Simulation summary

Ta2RuCoSi2 in R-3m, (11-20) surface, 7.8 Å film by BEEF-vdW => density of states within about 0.2 eV of the Fermi level 0.786 states/eV per atom
monoclinic Sr<sub>2</sub>HfPtO<sub>6</sub> in C2/m, #12, bismuth on the hafnium site, 1 of 4 replaced by SCAN+rVV10 => net spin moment of the cell 1 μB, largest spin moment on one atom 0.136 μB